First-principles data

* m-HfO₂, Nb-F pair (Nb_Hf–Fᵢ), charge -1, spin 1/2, about C1 symmetry, nucleus: Hf with 7 O at 2.05 to 2.26 Å, 3.42 Å from the atom with the most spin: r2SCAN on HSE06 geometries net spin within the atom's Voronoi cell 0.009 electrons
* 4H-CSi (P6₃mc, #186), complex formed by Cl substituting for C and vanadium substituting for Si, 4H polytype, charge 0, spin 1, on the quasi-cubic site of C and the quasi-cubic site of Si, about Cs symmetry, nucleus: Si with 4 C at 1.85 to 1.93 Å, 2.7 Å from the atom with the most spin: HSE06 hybrid DFT net spin within the atom's Voronoi cell 0.016 electrons, spin-up minus spin-down s occupation in the atom's PAW sphere 0.003 electrons, atomic d spin population ρ_d (PAW sphere) 0.006 electrons